Calculations on one impact of a neutral 4 eV Xe atom on bare Pt(111) (incident at 45° from the normal, on a line that passes 0.94 Å from Pt at the top and 1.90 Å from Pt at the top, slab at 0 K, depths below the host's highest atom, negative above it) with r2SCAN molecular dynamics (remark: one trajectory, not a mean) yield a distance of the incident particle from the nearest target atom 137.1 fs into the simulation of 2.42 Å, a distance of the incident particle from the nearest target atom 173.1 fs into the simulation of 2.57 Å, a distance of the incident particle from the nearest target atom 245.1 fs into the simulation of 3.05 Å, a distance of the incident particle from the nearest target atom 311.1 fs into the simulation of 3.57 Å, a distance of the incident particle from the nearest target atom 347.1 fs into the simulation of 3.86 Å and a distance of the incident particle from the nearest target atom 419.1 fs into the simulation of 4.67 Å.